{"formula": "tetragonal Mn2NiHg2", "sg": "I4/mmm", "xc": "r²SCAN", "ΔHf [eV per atom]": -0.03}